Simulation summary

The v_{Si} defect in zincblende Si₀.₅Ge₀.₅ in F-43m, #216 (an ordered alloy, charge -3, spin 1/2, about C2v symmetry, nucleus: Si with 4 Ge at 2.41 to 2.47 Å, 2.47 Å from the atom with the most spin, mean of 2 alike) was studied in PBEsol on HSE06 geometries, where its atomic spin population (Voronoi partitioning) equals 0.054 electrons.
The As_{Ga} defect in zincblende GaAs in F-43m, #216 (charge +1, spin 1/2, about Td symmetry, nucleus: Ga with 4 As at 2.45 to 2.46 Å, 4.63 Å from the atom with the most spin, mean of 12 alike) was studied in r2SCAN on HSE06 geometries, where its atomic spin population (Voronoi partitioning) equals 0.000 electrons.
The Al_{Si} defect in orthorhombic Si₂N₂O in Cmc2₁, #36 (charge +1, spin 1, about C1 symmetry, nucleus: Si with 1 O at 1.60 Å and 3 N at 1.70 to 1.77 Å, 1.77 Å from the atom with the most spin) was studied in r2SCAN on HSE06 geometries, where its atomic spin population (Voronoi partitioning) equals -0.006 electrons.
The O_{C}–O_{C} pair in 4H-SiC (4H polytype, charge -1, spin 1/2, on the hexagonal site of C and the hexagonal site of C, about C1 symmetry, nucleus: Si with 1 O at 1.67 Å, 2 C at 1.87 to 1.88 Å and 1 Si at 2.35 Å, 2.92 Å from the atom with the most spin) was studied in DD-PBE0 on HSE06 geometries, where its atomic spin population (Voronoi partitioning) equals 0.053 electrons.
Within DD-PBE0 on HSE06 geometries, Au on Si's site next to N on Si's site in diamond cubic Si in Fd-3m (charge +1, spin 1/2, about C1 symmetry, nucleus: Si with 3 Si at 2.33 to 2.36 Å and 1 Au at 2.42 Å, with the most spin) is found to have an atomic spin population (Voronoi partitioning) of 0.181 electrons.
The Mn_{Si} defect in beta-Si₃N₄ (charge 0, spin 3/2, about Cs symmetry, nucleus: Mn with 4 N at 1.80 to 1.85 Å, part of the defect and with the most spin) was studied in DD-PBE0 on HSE06 geometries, where its atomic spin population (Voronoi partitioning) equals 2.804 electrons.
The La_{Zr} defect in monoclinic ordered Hf₀.₅Zr₀.₅O₂ in Pc, #7 (polar orthorhombic phase, Hf and Zr in alternate (001) planes, charge +2, spin 3/2, about C1 symmetry, nucleus: Hf with 7 O at 2.02 to 2.32 Å, 5.11 Å from the atom with the most spin) was studied in PBEsol on HSE06 geometries (remark: a lower, rearranged state exists; the ground state is unsure; the defect's images may have set the spin's place), where its atomic spin population (Voronoi partitioning) equals -0.007 electrons.
The N_{O} defect in m-HfO₂ (charge +2, spin 1/2, on the O site with 3 Hf at a mean 2.08 Å, about C1 symmetry, nucleus: O with 3 Hf at 2.06 to 2.15 Å, 2.6 Å from the atom with the most spin) was studied in r2SCAN on HSE06 geometries, where its atomic spin population (Voronoi partitioning) equals 0.037 electrons.
The Sc_{In} defect in c-In₂O₃ (charge +1, spin 1/2, on the In site with 6 O at a mean 2.19 Å, about C1 symmetry, nucleus: Sc with 6 O at 2.06 to 2.21 Å, part of the defect, 2.19 Å from the atom with the most spin) was studied in DD-PBE0 on HSE06 geometries, where its atomic spin population (Voronoi partitioning) equals -0.012 electrons.
Within r2SCAN on HSE06 geometries, the Sn_{Si}–Fᵢ pair in alpha-quartz SiO₂ in P3₂21, #154 (charge 0, spin 1/2, about C1 symmetry, nucleus: Sn with 4 O at 1.90 to 2.07 Å and 1 F at 2.02 Å, part of the defect, 2.07 Å from the atom with the most spin) (remark: HSE06, which gave the structure, may spread the hole too far) is found to have an atomic spin population (Voronoi partitioning) of -0.009 electrons.
Fe on Sn's site in rutile SnO2 in P42/mnm (charge +1, spin 3/2, about D2h symmetry, nucleus: Sn with 6 O at 2.06 to 2.09 Å, 5.86 Å from the atom with the most spin, mean of 4 alike) was studied in r2SCAN on HSE06 geometries (remark: the ground state is unsure), where its atomic spin population (Voronoi partitioning) equals 0.001 electrons.
The Feᵢ defect in α-Al₂O₃ in R-3c, #167 (charge +1, spin 3/2, about Ci symmetry, nucleus: Fe with 6 O at 2.06 to 2.08 Å and 2 Al at 2.19 Å, part of the defect and with the most spin) was studied in DD-PBE0 on HSE06 geometries, where its atomic spin population (Voronoi partitioning) equals 2.796 electrons.
A vacancy of Ge next to a vacancy of Ge in diamond-cubic Ge in Fd-3m (at the measured lattice, charge -3, spin 1/2, about C1 symmetry, nucleus: Ge with 3 Ge at 2.48 to 2.50 Å, 3.34 Å from the atom with the most spin) was studied in PBEsol on HSE06 geometries (remark: probably depends on the cell's size; sensitive to the k-mesh), where its atomic spin population (Voronoi partitioning) equals 0.018 electrons.
Within r2SCAN on HSE06 geometries, the v_{N} defect in wurtzite GaN (charge 0, spin 1/2, about Cs symmetry, nucleus: N with 4 Ga at 1.94 to 1.95 Å, 3.82 Å from the atom with the most spin, mean of 2 alike) is found to have an atomic spin population (Voronoi partitioning) of 0.040 electrons.
Within PBEsol on HSE06 geometries, the Si_{Ga}–v_{In} pair in monoclinic InGaZnO₄ in P2/m, #10 (Ga and Zn ordered in rows, charge -1, spin 1/2, on the In site with 6 O at a mean 2.19 Å, about C1 symmetry, nucleus: In with 6 O at 2.13 to 2.23 Å, 5.1 Å from the atom with the most spin) is found to have an atomic spin population (Voronoi partitioning) of 0.000 electrons.
The B_{Si} defect in zircon-type HfSiO₄ (charge 0, spin 1/2, about Cs symmetry, nucleus: Hf with 8 O at 2.06 to 2.30 Å, 2.3 Å from the atom with the most spin) was studied in r2SCAN on HSE06 geometries, where its atomic spin population (Voronoi partitioning) equals -0.007 electrons.